Calculated properties

According to r²SCAN, tetrataenite (FeNi) has a theoretical density of 8.52 g/cc, a formation energy with respect to competing phases of -8 meV/atom, an energy of cohesion of 4.76 eV/atom and an electronic DOS g(EF) of 0.61 per eV per atom. Measurements on FeNi (tetrataenite, P4/mmm) find a density of 8.275 g/cm³ (calculated from cell).
According to r2SCAN+U+rVV10, monoclinic V(AsO4)F (space group C2/m, monoclinic) has a ΔEf of -1.97 eV/atom.